When trigonal ZrV₂SnSe₈ (P3̄m1) (moments aligned ferromagnetically) is calculated with DFT (LDA), the calculated VBM–CBM gap is 0.00 eV.

We ran hybrid DFT (HSE06) on tetragonal MnFe₂Al₃ (P4/mmm) (remark: doubtful: it relaxed to a cell whose proportions differ from the given one's by over 8%) and found that its calculated VBM–CBM gap is 0.00 eV.